Calculated properties

monoclinic Ga2O3, carbon substitutional on oxygen complexed with a calcium substitutional on gallium, charge 0, spin 1/2, on the O site with 3 Ga at a mean 1.91 Å and the Ga site with 6 O at a mean 2.00 Å, about C1 symmetry, nucleus: O with 3 Ga at 1.83 to 1.99 Å, 2.71 Å from the atom with the most spin | r2SCAN on HSE06 geometries | ¹⁷O nuclear quadrupole coupling e²Qq/h: 4.60 MHz | integrated spin magnetization in the atom's Voronoi volume: 0.031 electrons
bare 4H-SiC(11-20), surface C atom (bonded to 3 Si, and to C of the adsorbate; 0.1 Å above the adsorbate-free surface's top heavy atom) beside intact adsorbed pyridine, coverage 0.93 per nm² | r2SCAN ΔSCF on r2SCAN+rVV10 geometries | C 1s binding energy (referenced to the vacuum level of the adsorbate-free surface, calibrated to one measured line): 289.11 eV | ΔBE(C 1s) vs. the substrate peak: 1.30 eV | C 1s core-level shift excluding final-state screening, relative to the same line of the substrate: 1.35 eV | C 1s final-state shift vs. the substrate line: -0.05 eV
slab model of the orthorhombic Pca21 Hf0.5Zr0.5O2 (101) surface (free-standing, 8 cation layers), polar axis c, Hf and Zr in alternate planes, with 3 H2O taken up on each face per 37 Å² cell | one-shot HSE06 on r2SCAN+rVV10 orbitals and geometries (remark: not checked against measurements; it may have no barrier to the lower form; sensitive to the arrangement of H; only metastable; the k-mesh can miss a band edge) | Eea relative to the bulk conduction-band edge (positively polarised face): 0.01 eV
sphalerite-structure ZnS:Mg (41.7 at.% of cations), stress-free, one quasi-random Zn28Mg20S48 cell | PBEsol (remark: not checked against measurements) | a-axis lattice constant: 5.478 angstrom
MeOH adsorbed on hydroxylated MgO(111), with 13.1 bridging OH per nm², coverage 1.09 per nm², intact | rev-vdW-DF2//r2SCAN+rVV10 (remark: not checked against measurements) | Ead (negative values indicate attraction to the surface): -0.53 eV
InGaZnO4 (P2/m), hafnium substitutional on indium complexed with an oxygen interstitial, with its cations ordered, on the In site with 6 O neighbours at a mean 2.19 Å, net spin 1 μB at charge 0 and 0 μB at charge -1 | DD-r2SCAN (remark: one charge is never the lowest (negative U); such values missed their lab check) | Franck–Condon relaxation energy in charge state 0 after a vertical transition from charge state -1: 1.46 eV | Huang–Rhys S of the final charge state 0 after a vertical transition at the geometry of charge state -1: 41 | effective mode energy in charge state 0, one-dimensional 0/-1 configuration coordinate: 32 meV | Franck–Condon relaxation energy in charge state -1 after a vertical transition from charge state 0: 1.79 eV | Huang–Rhys S of the final charge state -1 after a vertical transition at the geometry of charge state 0: 54 | effective mode energy in charge state -1, one-dimensional 0/-1 configuration coordinate: 31 meV
Rh(CH2CHCH2)3(a) → Rh(CH2CHCH2)2(CH2CHCH)(a) + H(a) on the Rh(111) surface with a preadsorbed hydrogen density of 5.1 atoms/nm², 1.57 nm² cell | harmonic transition-state theory on RPBE//rev-vdW-DF2 (remark: the barrier may be far too high, as the path may not begin at the reactant's lowest pose; the barrier may be too low, as DFT didn't follow the whole path; any barrier to entering the layer is left out; may be too fast, as any rise to the separated fragments isn't counted) | log10 of the reactive sticking probability at 300 °C, assuming no blocking by the layer: -11.6
Ge-I, substitutional sulfur atom complexed with a lattice vacancy, net spin 0 μB at charge 0 and 1 μB at charge -1 | DD-r2SCAN (remark: the spin is unsure; depends on the cell's size; such values missed their lab check) | FWHM at 0 K of the luminescence from electron capture by a centre of charge 0: 0.06 eV | full width at half maximum of the emission band at 0 K for hole capture at charge -1: 0.04 eV
4H-SiC (space group P6₃mc) in which V replaces 2.78% of the Si atoms (1.3×10²¹ cm⁻³), periodic array of neutral dopants, site beside 4 C (quasi-cubic), at the undoped r2SCAN lattice, site symmetry m, no spin-orbit coupling | LAK on r2SCAN geometries (remark: not checked against measurements; another form is close in energy, and other methods may prefer it; the conduction band edge is ill-defined) | doping-induced shift of the lowest majority-spin CBM sublevel: -0.409 eV | spectral weight of the lowest CBM-derived majority-spin level: 19 % | doping-induced shift of the second-lowest sublevel of the split conduction band edge (majority spin): -0.005 eV | majority-spin spectral weight of the second-lowest split conduction-band-edge level: 64 %
interstitial carbon close to the interface of nitridated SiO2 on the polar faces of 4H-SiC, 0.4 Å into the 4H-SiC from interface 1, the Si face, (0001), of 4H-SiC against nitrided SiO2, bonded to 4 Si at charge +2, bonded to 4 Si at charge -2, Fermi level at the VBM of 4H-SiC, against graphite | HISS (remark: one site in one model; the defect moves or rebonds away from this site; a charge may be bound only by the small cell; its depth differs with its charge; not checked against measurements) | defect formation energy in charge state +2: 2.65 eV
(101)-oriented alpha-cristobalite SiO2 with 4.9 Q3 Si-OH surface sites per nm², gain peak (mostly the bend of OH bonded to Hf and Si) in the infrared difference spectrum (after less before, reacting groups only, field normal to the surface, 20 cm-1 line width) of the step O-HfI3* + H2S → O-HfI2(SH)* + HI (earlier: HfI4 binds at O-H and loses I as HI), 1.6 nm² cell | r2SCAN+rVV10 (remark: not checked against measurements; the product may have lower forms) | infrared intensity per cell of a single line as high as the gain peak: 170 km/mol
3-atom Co cluster on clean h-La2O3(0001), lowest form found, unreacted with the surface | r2SCAN+rVV10 (remark: this method missed its lab check; the reference is hcp Co, though this method puts fcc lower) | formation energy per metal atom (reference: bulk metal): 2.02 eV
amorphous Ga-Zn mixed oxide with a molar Ga-to-Zn ratio of 2:1, O atom (neighbours Ga at 1.84 Å (which has 4 O), Ga at 1.89 Å (3 O), Zn at 2.05 Å (4 O); 2.44 Å from the defect) at an O vacancy (charge 0; the missing O was bonded to 2 Ga and 1 Zn; nearest metals Ga at 1.4 Å, Ga at 1.7 Å, Zn at 2.1 Å, Ga at 3.5 Å and Ga at 3.8 Å) | r2SCAN with half a core hole (remark: such values missed their lab check; a learned potential made the glass) | O K-edge XAS onset shift vs. the same atom in the defect-free structure: -0.04 eV | defect-induced shift of the same atom's O K-edge absorption centroid: 0.27 eV
a shorted capacitor of polar (Pca21) ZrO2 (001) between Ti-ended TiN(111) electrodes, 8 cation planes thick, rock-salt TiN strained to fit the film, abrupt single-domain model, polarization counted from cubic fluorite, with 1/2 O removed and 1/2 F added for each outermost cation at its top interface, polarized away from the top interface | r2SCAN+rVV10 (remark: not checked against measurements; a band edge is near the Fermi level in r2SCAN+rVV10, so carriers may spill into the film) | out-of-plane internal field E_int in the film (positive if parallel to the polarization): -3.0 MV/cm
amorphous In-Zn mixed oxide with a molar In-to-Zn ratio of 1:2, In atom (with a share of the trapped electrons; neighbours O at 2.10, 2.15 and 2.34 Å; nearest metal In at 2.91 Å; 3.73 Å from the defect) at interstitial H (charge -1; as a hydroxyl; nearest metals Zn at 2.4 Å, In at 2.5 Å, Zn at 2.6 Å, In at 2.7 Å and Zn at 2.7 Å) | r²SCAN (remark: not checked against measurements; a learned potential made the glass; it may ionize in a larger cell; metals trap two of the electrons, and in HSE06 such forms are almost never as stable as charge +1; without the cell's charged background, about 0.2 eV higher per unit of positive charge; with the core hole its sign may differ) | initial-state In 1s binding energy relative to the average for indium in the defect-free film: 0.43 eV | ΔEB(In 1s, initial state) with respect to the same site in the defect-free cell: 0.08 eV
bare Pt(111), reaction BCl3 → BCl2* + Cl* (dissociative adsorption), 1.07 nm² cell | r2SCAN+rVV10 (remark: its electronic state is in doubt) | d(B–Cl) at the TS (bond cleaved): 2.46 angstrom | lower bound on ν‡ (imaginary mode, absolute value): 170 cm^-1
c-In2O3, hafnium substitutional on indium complexed with an indium vacancy, charge -1, spin 1/2, on the In site with 6 O at a mean 2.18 Å and the In site with 6 O at a mean 2.19 Å, about C1 symmetry, nucleus: In with 6 O at 2.10 to 2.27 Å, 2.22 Å from the atom with the most spin | HSE06 (remark: this charge is never the stable one; the isotropic part lacks core polarization) | A_iso(¹¹⁵In): -72.4 MHz | ¹¹⁵In dipolar hyperfine coupling T (A∥ = A_iso + 2T): -2.58 MHz
amorphous Ga-Zn mixed oxide with a molar Ga-to-Zn ratio of 1:2, O atom (bonded to 1 Ga and 3 Zn; 3.44 Å from the defect) at an O vacancy (charge +2; the missing O was bonded to 1 Ga and 2 Zn; nearest metals Zn at 1.8 Å, Ga at 1.9 Å, Zn at 2.2 Å, Ga at 3.1 Å and Zn at 3.4 Å) | r²SCAN (remark: such values missed their lab check; a learned potential made the glass; includes a lasting rearrangement of the glass) | ¹⁷O C_Q: -2.38 MHz | EFG asymmetry parameter η: 0.40
bare (111)-oriented copper surface, C atom (in C11H10Co2O5; bonded to O and Co, and to Cu of the surface; C-O 1.17 Å, C-Co 1.84 Å, C-surface Cu 2.05 Å; one of 2 alike) of the adsorbed product of the step CCTBA → CO* + C11H10Co2O5* (CCTBA dissociates at its Co-C bond), coverage 1.14 per nm² | PBEsol ΔSCF on r2SCAN+rVV10 geometries (remark: its lab check passed, but had no case like this; the product may have lower forms) | C 1s binding energy (referenced to the Fermi level, calibrated to one measured line): 286.15 eV
the aqueous cleavage of the Si-O bond of Si(OH)2F-OSi(OH)3 (a cluster model of SiO2) by H3PO4 with H3O⁺, 3 further explicit waters, etchant at 1 mol/L, its parts already together, associative path | LC-ωPBE-D3(BJ)/SMD//B3LYP-D4 (remark: this method missed its lab check; the change with temperature is unreliable) | log10(k_Eyring/s⁻¹) per bond at 80 °C with 1 mol/L pre-associated etchant: 1.9 | log10(k_Eyring/s⁻¹) per bond at 160 °C with 1 mol/L pre-associated etchant: 1.6
rutile TiO2 (P42/mnm), iron substitutional on titanium | r²SCAN | shortest Fe–O separation, defect charge +3: 1.75 angstrom | distance of the Fe atom from the lattice site, charge +3: 0.23 angstrom | shortest Fe–O separation, defect charge -2: 2.01 angstrom | distance of the Fe atom from the lattice site, charge -2: 0.00 angstrom
gaseous PtCl2(PMe3), name: dichloro(trimethylphosphine)platinum | binary-encounter-Bethe (BEB) theory on G0W0 levels//ωB97X-D3(BJ) (remark: not checked against measurements) | σ_ion (total, electron impact, 10 eV): 0.496 Å² | σ_ion (total, electron impact, 12 eV): 1.99 Å² | σ_ion (total, electron impact, 15 eV): 5.39 Å² | σ_ion (total, electron impact, 20 eV): 11.7 Å² | σ_ion (total, electron impact, 30 eV): 20.2 Å² | σ_ion (total, electron impact, 50 eV): 26.6 Å²
decomposition of *SiI2N(CH3)2 to *N(CH3)2 and *SiI2 over ScSi(010) terminated by both Sc and Si (lattice constants c < a < b) | rev-vdW-DF2 (remark: this method missed its lab check; a reactant or product has no intact minimum; further bonds break past the saddle) | barrier height from the adsorbed reactant to the transition state: 0.74 eV
Si2H6 on the wurtzite ZnO (10-10) surface, bare, coverage 0.75 per nm², intact | r2SCAN+rVV10 (remark: at best metastable, as a reacted form is lower in r2SCAN+rVV10; some Bader basins are ill defined) | net charge of the adsorbed species by Bader partitioning: 0.07 e
monoclinic HfO2 (P21/c), C on O's site next to interstitial Li, charge 0, spin 1/2, on the O site with 4 Hf at a mean 2.20 Å, about C1 symmetry, nucleus: O with 4 Hf at 2.15 to 2.22 Å, 2.71 Å from the atom with the most spin | HSE06 | spin-up minus spin-down p occupation in the atom's PAW sphere: 0.015 electrons
elementary step WOF4* → WF4* + O* on the Si termination of tetragonal WSi2(112) at 7.2 nm⁻² H precoverage, 1.24 nm² cell | RPBE//rev-vdW-DF2 (remark: DFT didn't follow the whole path) | barrier height from the adsorbed reactant to the transition state: 1.90 eV | transition-state energy referenced to the vapour-phase reactant: 1.96 eV
the gas-phase dissociation Bi(NMe2)3 → Bi(NMe2)2 + NMe2 | CCSD(T)//ωB97X-D3(BJ) (remark: not checked against measurements) | BDE at 0 K: 2.00 eV
amorphous In-Zn mixed oxide with a molar In-to-Zn ratio of 1:5, O atom (bonded to 4 Zn; 3.53 Å from the defect) at an O vacancy (charge +2; the missing O was bonded to 4 Zn; nearest metals Zn at 1.9 Å, Zn at 2.2 Å, Zn at 2.5 Å, Zn at 2.5 Å and Zn at 3.3 Å) | LAK on r2SCAN geometries (remark: such values missed their lab check; a learned potential made the glass) | ¹⁷O C_Q: -1.96 MHz
wurtzite AlN co-doped with Mg (16.7% of cation sites) and Zr (16.7% of cation sites), (0001) film at -3% biaxial strain, one quasi-random Al32Mg8Zr8N48 cell, uniform polarization reversal through the layered hexagonal structure | r2SCAN+rVV10 (remark: this method missed its lab check; real films switch at far lower fields) | intrinsic switching field from the maximum slope of the energy path, forward: 37.7 MV/cm | Ec (intrinsic, max. path slope, backward): 37.0 MV/cm
amorphous In-Zn mixed oxide with a molar In-to-Zn ratio of 1:1, O atom (bonded to 1 In and 3 Zn; 3.35 Å from the defect) at an O vacancy (charge 0; the missing O was bonded to 1 In and 2 Zn; nearest metals Zn at 1.7 Å, In at 1.8 Å, Zn at 2.3 Å, Zn at 3.4 Å and Zn at 3.5 Å) | HSE06 on r2SCAN geometries (remark: such values missed their lab check; a learned potential made the glass; the structure isn't a minimum in HSE06) | ¹⁷O C_Q: -1.73 MHz
gas-phase dissociation TaEtCl3 → TaCl3 + C2H5 | CCSD(T)//ωB97X-D3(BJ) (remark: not checked against measurements; a ground state's spin is unsure) | BDE at 0 K: 2.65 eV
h-BN (P63/mmc), N on B's site next to interstitial H, at the measured lattice, charge -2, spin 1/2, about C1 symmetry, nucleus: N with 3 B at 1.42 to 1.53 Å, 2.49 Å from the atom with the most spin | HSE06 | smallest-magnitude principal value of the ¹⁴N hyperfine tensor: 5.92 MHz | ¹⁴N A-tensor eigenvalue of intermediate magnitude: 5.96 MHz | A(¹⁴N) principal value (largest in magnitude): 9.23 MHz | core spin-polarisation contribution to the ¹⁴N Fermi contact term: -0.76 MHz